Simulation summary

| Formula | Symmetry | System | Method | Remark | Result | measured |
|---|---|---|---|---|---|---|
| Ga₂MoTa₃C₂ | P3m1, No. 156 | (112̄0) slab, 7.7 Å film | PBEsol | - | work function φ 4.0 eV | - |
| bis(hydrazine)manganese(II) chloride | C2/m, No. 12 | C substitutional on N, 1 in 12 | PBEsol | - | net spin magnetisation per cell 14 μ_B; largest on-site spin moment 4.307 μ_B | - |
| diindium tritelluride | C2/m, No. 12 | - | HSE06+D3 | - | calculated electronic band gap 1.4 eV | In2Te3 (F-43m): band gap 1.0 eV (298 K) |
| MoW₃Ta₃ | Cm, No. 8 | Nb substitutional on W (site 1 of 3), 1 in 12 | r²SCAN | - | N(E) within ~0.4 eV of EF 0.667 states/eV per atom | - |
| TiF | - | Br substituting for F in a sheet, 1 in 18 | r2SCAN+SOC | - | N(E) within ~0.4 eV of EF 0.421 states/eV per atom | - |
| MnSb₂S₄ | P1̄, No. 2 | - | HSE06 | not the ground state | calculated widest band gap in the vicinity of the Fermi level 1.712 eV; calculated occupied-unoccupied gap 1.712 eV; largest on-site spin moment 4.484 μ_B | MnSb2S4 (phase not stated): band gap 1.0 eV (600 to 750 K, thermal gap, electrical conductivity) |
| HfSiGe₅C₇ | Cm, No. 8 | - | PET-OMAD-S (machine-learned potential) | - | Hill shear modulus 100.0 GPa; Hill-averaged Young's modulus 251.7 GPa; frequency of the highest optical mode at Γ in the computed cell 795.4 cm⁻¹; ΔE_mix vs. Imm2 HfSi₆C₇ and Imm2 HfGe₆C₇ 7.978 meV atom⁻¹; Hill-averaged Poisson ratio 0.258; longitudinal wave speed cL in a polycrystal 6.954 km s⁻¹ | - |
| Ca₆O₅F | C2/m, No. 12 | - | r²SCAN | - | ΔHf -3.1 eV per atom | - |